First-principles data

Task: estimate the r²SCAN+rVV10 result for La6TcBr10 (P-1).
Answer: hole effective mass m_h* at 9° from [001] 15 mₑ and hole mass m_h at 15 degrees from [1−10] 40 mₑ

Task: estimate the DFT-r2SCAN result for Sr2P4O12·6H2O (P-1).
Answer: hole mass m_h at 14 degrees from [1−10] 6.5 mₑ, hole effective mass m_h* at 5° from [001] 9.9 mₑ and hole mass m_h at 22 degrees from [110] 29 mₑ

Q: What does r²SCAN+rVV10 give for C8H14O4 (P1)?
A: The hole mass m_h at 11 degrees from [111] is 3.2 mₑ, the hole mass m_h at 4 degrees from [01−1] is 12 mₑ and the m* of holes at 17° from the a-axis is 22 mₑ.

Task: estimate the DFT-r2SCAN result for CsTc(SO4)2 (P-3).
Answer: effective hole mass parallel to the ab plane 9.4 mₑ

Task: estimate the r²SCAN+rVV10 result for AcSeI (P4/nmm).
Answer: effective hole mass parallel to the ab plane 1.3 mₑ and hole eff. mass (c direction) 0.56 mₑ

Task: estimate the DFT-r2SCAN result for KZrS2F (P2_1/m).
Answer: b-axis hole effective mass 0.23 mₑ and hole eff. mass (c direction) 6.8 mₑ

Q: What does r²SCAN+U give for (NH4)2NaVF6 (C2/m)?
A: The hole effective mass at 2° from the normal to the bc plane is 19 mₑ, the hole effective mass m_h* at 2° from [001] is 42 mₑ and the b-axis hole effective mass is 49 mₑ.

Q: What does r²SCAN+rVV10 give for NbSBr3 (C2/c)?
A: The hole mass m_h at 20 degrees from [10−1] is 1.5 mₑ, the hole mass m_h at 15 degrees from [101] is 2.6 mₑ and the b-axis hole effective mass is 2.8 mₑ.